When the RP-type layered perovskite Ba2HfO4 (zero-stress I4/mmm geometry, axes as in the high-symmetry RP parent cell, a ≤ b) is calculated with LDA (remark: this method missed its lab check), the lattice constant a is 4.115 Å, the lattice constant b is 4.115 Å, the lattice constant c is 13.222 Å and the volume per formula unit is 111.95 Å³.
When a single Ag atom adsorbed at a close-packed step of W(110) is calculated with r2SCAN+rVV10 (remark: this method missed its lab check on metal adatoms; the slab's magnetism may be an artefact), the adsorption energy at the step's foot, from the free atom (negative if bound) is -3.540 eV.
We ran r2SCAN+rVV10 on one He atom in Al3O3N (amorphous) (saddle-point configuration at one model cell's migration bottleneck, inside a ring containing 5 Al, 1 N and 4 O, centre 1.67 Å from the nearest atom of the guest-free glass, minimum guest–host distance 1.93 Å (He–O)) (remark: a learned potential made the glass) and found that its harmonic wavenumber of the guest with the glass held still (highest mode) is 930 cm-1 and its harmonic wavenumber of the guest with the glass held still (2nd highest mode) is 530 cm-1.
We ran PBEsol on r2SCAN geometries on one impact of a neutral 5 eV F atom on pristine (-111) facet of m-HfO2 (incident along the normal, on a line that passes 0.80 Å from O 1.2 Å below the top and 1.59 Å from Hf 1.2 Å below the top, slab at 0 K) (remark: not checked against measurements; one trajectory, not a mean) and found that its lasting energy change (of the relaxed slab holding the F and whatever left it, at rest, over the untouched slab and the free projectile) is -3.17 eV.
When Lu_Al-V_Al pair in Al3Lu (#221) is calculated with GGA-PBEsol (remark: the same calculation in r2SCAN missed its lab check on diffusion in compounds), the migration barrier is 1.17 eV and the activation energy of diffusion, formation plus migration (stoichiometric crystal at 300 °C) is 4.40 eV.
When the gas-phase dissociative electron attachment e⁻ + InMe2(OH2) → InMe(OH2) + CH3⁻ is calculated with PBE0-D3(BJ)//ωB97X-D3(BJ) (remark: not checked against measurements), the thermochemical threshold energy at 0 K is 1.24 eV.
We ran LAK on r2SCAN geometries on a Zn atom (bonded to 3 O at 1.87 to 1.95 Å) in amorphous phase of In-Ga-Zn-O with 4:2:3 cation stoichiometry (defect-free quenched configuration #3) (remark: such values missed their lab check; a learned potential made the glass) and found that its quadrupole coupling C_Q of ⁶⁷Zn is 54.0 MHz.
We ran PBEsol on rescaled r2SCAN geometries (VASP) on arsenic on an indium site at a coherent twin boundary (CTB) on (111) in indium(III) phosphide (#216) (twinned by rotation, not reflection, net charge 0) (remark: not checked against measurements) and found that its segregation energy (on the site nearest the fault plane, negative if bound) is -0.018 eV and its segregation energy (on the lowest site near the fault, negative if bound) is -0.057 eV.
When SiH3(NMe2) adsorbed on bare Cu2O(111) (coverage 0.81 × 10¹⁴ cm⁻², molecular state) is calculated with RPBE-D3//r2SCAN+rVV10 (remark: not checked against measurements; at best metastable, as a reacted form is lower in r2SCAN+rVV10), the adsorption energy (negative if bound) is -1.79 eV.
We ran r2SCAN+rVV10//rev-vdW-DF2 on the reaction (MeCp)* → cyclo[C(CH2)CHCHCHCH]* + H* on Rh(211) (remark: the same calculation in rev-vdW-DF2 missed its lab check; the slab's lower magnetic state isn't used) and found that its activation barrier from the adsorbed reactant is 0.33 eV.
When the reaction TaClBr(g) → TaCl(g) + Br(g) is calculated with r2SCAN-D4//ωB97X-D3(BJ) (remark: not checked against measurements; includes a large, rough spin-orbit shift; a ground state's spin is unsure), the bond dissociation energy at 0 K is 4.80 eV.
When gaseous RuO2(OH) (name: hydroxodioxoruthenium) is calculated with binary-encounter-Bethe (BEB) theory on Hartree-Fock orbitals with an ωB97M-V threshold (remark: not checked against measurements; its ionization threshold is unsure; Hartree-Fock's electronic state may differ from DFT's), the total electron-impact ionization cross section at 12 eV is 0.0623 Å², the total electron-impact ionization cross section at 15 eV is 0.508 Å², the total electron-impact ionization cross section at 20 eV is 1.91 Å², the total electron-impact ionization cross section at 30 eV is 4.50 Å², the total electron-impact ionization cross section at 50 eV is 7.04 Å² and the total electron-impact ionization cross section at 70 eV is 7.98 Å².
When an extra Fe atom in amorphous SiO2 (charge +1, mean over cells) is calculated with DD-PBE0 on r2SCAN geometries (remark: the same calculation in r2SCAN missed its lab check; a learned potential made the glass; an electronic state is unsure), the barrier to migrate 10 Å from its lowest site is 0.64 eV.
When the H3O⁺-assisted cleavage of the Si-O bond in the HSQ model cluster SiH(OSiH3)2-OSiH3 by aqueous HF (associative route in 1 M pre-associated etchant with 3 extra explicit solvent waters, an alternative to the lowest-lying route located) is calculated with r2SCAN-D4/SMD//B3LYP-D4 (remark: this method missed its lab check), the Gibbs energy barrier at 25 °C (largest rise from the reactants or any minimum reached first) is 75.2 kJ/mol.
When the reaction O-SiH3* + H → O-SiH2* + H2 (hydrogen abstraction by a radical; following O-H* + SiH3(NiPr2) → O-SiH3* + HNiPr2; the grafted Si is bonded to one O of the surface) on α-cristobalite SiO2(101) with 4.9 single silanols per nm² (1.63 nm² cell) is calculated with HSE06-D3(BJ)//r2SCAN+rVV10 with a CCSD(T) cluster correction (remark: not checked against measurements), the reaction energy (from the separated reactants to the separated products) is -0.49 eV, the reaction energy (from the separated reactants to the adsorbed products, before desorption) is -0.57 eV and the desorption energy of the gaseous product is 0.08 eV.
We ran rev-vdW-DF2 on the reaction Ni(iPr-amd)2* → Ni(CH3CH(CH2)NC(CH3)NCH(CH3)CH3)(iPr-amd)* + H* on Al/Ni-terminated NiAl(110) precovered with 8.5 H per nm² (1.64 nm² cell, iPr-amd: N,N'-diisopropylacetamidinate) (remark: this method missed its lab check on clean surfaces' barriers) and found that its activation barrier from the adsorbed reactant is 1.30 eV.
When CHCHC(O)CHCCHC adsorbed on the Ru(0001) surface is calculated with optB88-vdW//rev-vdW-DF2 (remark: the same calculation in rev-vdW-DF2 missed its lab check), the formation energy (against CH4(g), H2O(g) and H2(g)) is 6.49 eV.
We ran TASK on a single oxygen vacancy near the interface between (100)-oriented orthorhombic Hf0.5Zr0.5O2 and the amorphous SiO2 beneath it (0.3 Å into the orthorhombic Hf0.5Zr0.5O2 from interface 1, at a site bonded to 1 Hf + 1 Si + 1 Zr) (remark: one site in one model; a metastable level in HSE06; the same calculation in HSE06 missed its lab check) and found that its transition level above valence band of orthorhombic Hf0.5Zr0.5O2 (+2/+1) is 4.04 eV and its transition level above valence band of orthorhombic Hf0.5Zr0.5O2 (+1/0) is 2.88 eV.
We ran r2SCAN molecular dynamics on the Si recoil in silicon (#227) (struck atom bonded to 4 Si, 22.6 eV transferred, single event, 144 atoms per cell, 0 K, initial momentum along [-1 0.19 0], 47° off the direction to a bonded atom, Si lying 4.3 Å downrange at a lateral offset of 1.5 Å) and found that its kinetic energy of the struck atom (at 36.92 fs) is 5.08 eV, its kinetic energy of the struck atom (at 56.41 fs) is 0.21 eV and its kinetic energy of the struck atom (at 82.99 fs) is 0.15 eV.
When a pair of neutral Be and Ru atoms in vacuum (interaction energy as a fraction of the bare internuclear repulsion, lowest state identified) is calculated with scalar-relativistic r2SCAN (remark: not checked against measurements), the screening function (0.125 Å apart) is 0.402, the screening function (0.15 Å apart) is 0.349, the screening function (0.2 Å apart) is 0.273, the screening function (0.25 Å apart) is 0.221, the screening function (0.3 Å apart) is 0.179 and the screening function (0.35 Å apart) is 0.143.
When H_i in a-In-Ga-Zn-O (In:Ga:Zn = 2:3:1) (174-atom supercell, sample 4) is calculated with r²SCAN (remark: a learned potential made the glass; not checked against measurements; the RPA puts such levels lower in energy), the transition level below conduction band (+1/-1, between each charge's most stable site, counting only the hydride at -1) is -1.02 eV and the transition level below conduction band (+1/-1, between each charge's most stable site) is -0.69 eV.
We ran ωB97M-V//ωB97X-D3(BJ) on gaseous PH2(NMe2) (name: (dimethylamino)phosphine) and found that its N 2p share of the orbital emptied by vertical ionization is 65 %, its H 1s share of the orbital emptied by vertical ionization is 25 % and its root-mean-square radius of the orbital emptied by vertical ionization is 1.6 Å.
We ran scalar-relativistic r2SCAN on an isolated pair of neutral N and Tl atoms (lowest electronic state found, the interaction energy over the bare nuclei's repulsion) (remark: not checked against measurements; lacks spin-orbit coupling, which matters here) and found that its screening function (1.4 Å apart) is 0.00135, its screening function (1.5 Å apart) is 0.000764, its screening function (1.6 Å apart) is 0.000392, its screening function (1.8 Å apart) is -0.000109 and its screening function (2 Å apart) is -0.000335.
We ran r2SCAN-D4//ωB97X-D3(BJ) on H⁺ fragment ion production via e⁻ + CHClBr → CClBr + H⁺ + 2e⁻ in the gas phase (remark: not checked against measurements) and found that its thermochemical threshold energy at 0 K is 17.39 eV.